Simulation summary

C14H9Cl2NO (P2_1) by r2SCAN+rVV10 => carbon 2p occupation number per atom 2.7, occupied C 2p band centre relative to the VBM -4.90 eV, hydrogen 1s occupation number per atom 0.7, occupied H 1s band centre relative to the VBM -5.70 eV, oxygen 2p occupation number per atom 4.6, occupied O 2p band centre relative to the VBM -3.28 eV
Na2TlUCl6 (R3) by r2SCAN+U => chlorine 3p occupation number per atom 5.5, occupied Cl 3p band centre relative to the VBM -3.97 eV
Rb2GeCl5F (I4mm) by r2SCAN+rVV10 => rubidium 4p occupation number per atom 6.0, occupied Rb 4p band centre relative to the VBM -8.49 eV, germanium 4s occupation number per atom 1.0, occupied Ge 4s band centre relative to the VBM -8.84 eV, germanium 4p occupation number per atom 1.1, occupied Ge 4p band centre relative to the VBM -3.96 eV
Mg6Rh (Cmcm) by DFT (r2SCAN) => rhodium 4d occupation number per atom 9.1, normalized first moment of the occupied Rh 4d projected density of states about E_F -2.12 eV
CaTiV(PO4)3 (Cc) by r2SCAN+U => titanium 3d occupation number per atom 1.9, occupied Ti 3d band centre relative to the VBM -5.79 eV, vanadium 3d occupation number per atom 3.0, occupied V 3d band centre relative to the VBM -2.44 eV, phosphorus 3p occupation number per atom 1.0, occupied P 3p band centre relative to the VBM -6.96 eV
RuBr3 (ruthenium tribromide) (Pmmn) by r2SCAN+rVV10 => ruthenium 4d occupation number per atom 6.8, occupied Ru 4d band centre relative to the VBM -2.50 eV, bromine 4p occupation number per atom 5.2, occupied Br 4p band centre relative to the VBM -3.28 eV
C10H12ClCuNO4 (P-1) by r2SCAN+rVV10 => nitrogen 2p occupation number per atom 3.6, occupied N 2p band centre relative to the VBM -4.79 eV, hydrogen 1s occupation number per atom 0.6, occupied H 1s band centre relative to the VBM -5.79 eV, copper 3d occupation number per atom 9.3, occupied Cu 3d band centre relative to the VBM -2.14 eV
SrPdPtGe2 (I-4m2) by DFT (r2SCAN) => germanium 4p occupation number per atom 3.0, normalized first moment of the occupied Ge 4p projected density of states about E_F -3.45 eV
LaAg3In2 (C2/m) by DFT (r2SCAN) => lanthanum 5d occupation number per atom 2.2, normalized first moment of the occupied La 5d projected density of states about E_F -2.14 eV, lanthanum 4f occupation number per atom 0.1, normalized first moment of the occupied La 4f projected density of states about E_F -1.80 eV, silver 4d occupation number per atom 9.8, normalized first moment of the occupied Ag 4d projected density of states about E_F -5.08 eV
CaCuGa (Imm2) by DFT (r2SCAN) => copper 3d occupation number per atom 9.8, normalized first moment of the occupied Cu 3d projected density of states about E_F -2.94 eV, gallium 4s occupation number per atom 1.4, normalized first moment of the occupied Ga 4s projected density of states about E_F -6.15 eV, gallium 4p occupation number per atom 3.0, normalized first moment of the occupied Ga 4p projected density of states about E_F -2.03 eV
Bi6SeO12 (R-3) by DFT (r2SCAN) => bismuth 6s occupation number per atom 1.7, occupied Bi 6s band centre relative to the VBM -8.08 eV, bismuth 6p occupation number per atom 1.4, occupied Bi 6p band centre relative to the VBM -3.59 eV, selenium 4p occupation number per atom 1.5, occupied Se 4p band centre relative to the VBM -6.16 eV
C4N5S3 (P-1) by r2SCAN+rVV10 => carbon 2p occupation number per atom 2.3, occupied C 2p band centre relative to the VBM -7.00 eV, nitrogen 2p occupation number per atom 3.4, occupied N 2p band centre relative to the VBM -4.62 eV, sulfur 3p occupation number per atom 3.2, occupied S 3p band centre relative to the VBM -4.91 eV
Pd4Cu7Ag (P-1) by DFT (r2SCAN) => palladium 4d occupation number per atom 9.5, normalized first moment of the occupied Pd 4d projected density of states about E_F -2.73 eV, copper 3d occupation number per atom 9.8, normalized first moment of the occupied Cu 3d projected density of states about E_F -2.45 eV, silver 4d occupation number per atom 9.8, normalized first moment of the occupied Ag 4d projected density of states about E_F -5.06 eV
TbPtAl (Pnma) by DFT (r2SCAN) => terbium 5d occupation number per atom 2.1, normalized first moment of the occupied Tb 5d projected density of states about E_F -2.89 eV, platinum 5d occupation number per atom 9.0, normalized first moment of the occupied Pt 5d projected density of states about E_F -4.02 eV, aluminum 3p occupation number per atom 2.2, normalized first moment of the occupied Al 3p projected density of states about E_F -3.14 eV
KCN4HO5 (Cc) by DFT (r2SCAN) => hydrogen 1s occupation number per atom 0.5, occupied H 1s band centre relative to the VBM -8.56 eV, oxygen 2p occupation number per atom 4.5, occupied O 2p band centre relative to the VBM -2.82 eV
V3NiRu4 (I4/mmm) by DFT (r2SCAN) => vanadium 3d occupation number per atom 3.8, normalized first moment of the occupied V 3d projected density of states about E_F -2.70 eV, nickel 3d occupation number per atom 8.8, normalized first moment of the occupied Ni 3d projected density of states about E_F -1.66 eV, ruthenium 4d occupation number per atom 7.3, normalized first moment of the occupied Ru 4d projected density of states about E_F -3.22 eV
LaPd12Bi3 (P4/mmm) by DFT (r2SCAN) => bismuth 6s occupation number per atom 1.7, normalized first moment of the occupied Bi 6s projected density of states about E_F -11.49 eV, bismuth 6p occupation number per atom 3.0, normalized first moment of the occupied Bi 6p projected density of states about E_F -4.65 eV
Sr3In4Pb (Cmcm) by DFT (r2SCAN) => indium 5s occupation number per atom 1.2, normalized first moment of the occupied In 5s projected density of states about E_F -5.95 eV, indium 5p occupation number per atom 2.5, normalized first moment of the occupied In 5p projected density of states about E_F -2.63 eV, lead 6s occupation number per atom 1.7, normalized first moment of the occupied Pb 6s projected density of states about E_F -8.90 eV
K4Na2BiSb (P-6m2) by r2SCAN+rVV10 => antimony 5s occupation number per atom 1.8, occupied Sb 5s band centre relative to the VBM -7.56 eV, antimony 5p occupation number per atom 4.8, occupied Sb 5p band centre relative to the VBM -0.65 eV
Sc4AuCSb (Cmcm) by DFT (r2SCAN) => antimony 5s occupation number per atom 1.6, normalized first moment of the occupied Sb 5s projected density of states about E_F -9.93 eV, antimony 5p occupation number per atom 4.1, normalized first moment of the occupied Sb 5p projected density of states about E_F -3.07 eV
Sc6GeSe2S3 (C2/m) by DFT (r2SCAN) => scandium 3d occupation number per atom 1.9, normalized first moment of the occupied Sc 3d projected density of states about E_F -3.32 eV, germanium 4s occupation number per atom 1.4, normalized first moment of the occupied Ge 4s projected density of states about E_F -9.04 eV, germanium 4p occupation number per atom 3.4, normalized first moment of the occupied Ge 4p projected density of states about E_F -2.36 eV
Na2NpVO6 (C2/m) by r2SCAN+U => neptunium 6d occupation number per atom 1.7, occupied Np 6d band centre relative to the VBM -4.18 eV, neptunium 5f occupation number per atom 3.6, occupied Np 5f band centre relative to the VBM -2.32 eV, vanadium 3d occupation number per atom 2.9, occupied V 3d band centre relative to the VBM -3.20 eV
TlCuTeSe3 (Cmcm) by r2SCAN+rVV10 => thallium 6s occupation number per atom 1.9, normalized first moment of the occupied Tl 6s projected density of states about E_F -4.95 eV, thallium 6p occupation number per atom 1.1, copper 3d occupation number per atom 9.7, normalized first moment of the occupied Cu 3d projected density of states about E_F -2.07 eV, tellurium 5s occupation number per atom 1.9
MgHfSb (P4/nmm) by DFT (r2SCAN) => hafnium 5d occupation number per atom 3.4, normalized first moment of the occupied Hf 5d projected density of states about E_F -1.67 eV, antimony 5s occupation number per atom 1.6, normalized first moment of the occupied Sb 5s projected density of states about E_F -9.80 eV, antimony 5p occupation number per atom 4.2, normalized first moment of the occupied Sb 5p projected density of states about E_F -3.10 eV
BaScMg4 (F-43m) by DFT (r2SCAN) => barium 5p occupation number per atom 6.0, normalized first moment of the occupied Ba 5p projected density of states about E_F -13.70 eV, scandium 3d occupation number per atom 1.9, normalized first moment of the occupied Sc 3d projected density of states about E_F -0.67 eV
Ba4IrGa3 (Pmm2) by DFT (r2SCAN) => gallium 4p occupation number per atom 2.8, normalized first moment of the occupied Ga 4p projected density of states about E_F -1.78 eV
Y4Sc2C3S3 (C2/c) by DFT (r2SCAN) => yttrium 4d occupation number per atom 1.9, scandium 3d occupation number per atom 1.6, occupied Sc 3d band centre relative to the VBM -2.08 eV, carbon 2p occupation number per atom 3.5, occupied C 2p band centre relative to the VBM -1.16 eV, sulfur 3p occupation number per atom 4.8
AgBiAuSe3 (P21/m) by r2SCAN+rVV10 => silver 4d occupation number per atom 9.7, normalized first moment of the occupied Ag 4d projected density of states about E_F -3.89 eV, bismuth 6s occupation number per atom 1.9, normalized first moment of the occupied Bi 6s projected density of states about E_F -10.53 eV, bismuth 6p occupation number per atom 2.4, gold 5d occupation number per atom 9.5
Sc2Mg (I4/mmm) by DFT (r2SCAN) => scandium 3d occupation number per atom 2.0, normalized first moment of the occupied Sc 3d projected density of states about E_F -0.87 eV
Nb4ZnGe (P4/mcc) by DFT (r2SCAN) => niobium 4d occupation number per atom 4.3, normalized first moment of the occupied Nb 4d projected density of states about E_F -1.97 eV, zinc 3d occupation number per atom 9.9, normalized first moment of the occupied Zn 3d projected density of states about E_F -7.30 eV, germanium 4s occupation number per atom 1.2, normalized first moment of the occupied Ge 4s projected density of states about E_F -9.66 eV
Cs5HAt4 (I4) by r2SCAN+rVV10 => cesium 5p occupation number per atom 6.0, occupied Cs 5p band centre relative to the VBM -8.20 eV, hydrogen 1s occupation number per atom 1.6, occupied H 1s band centre relative to the VBM -0.06 eV, astatine 6p occupation number per atom 5.7, occupied At 6p band centre relative to the VBM -1.32 eV
AcScTeO6 (P312) by DFT (r2SCAN) => tellurium 5s occupation number per atom 0.7, occupied Te 5s band centre relative to the VBM -8.42 eV, tellurium 5p occupation number per atom 1.2, occupied Te 5p band centre relative to the VBM -4.67 eV, oxygen 2p occupation number per atom 4.9, occupied O 2p band centre relative to the VBM -1.75 eV